Simulation summary

r²SCAN run on Sr2LaRu3O9 [P-3m1] finished: formation energy = -2.12 eV per atom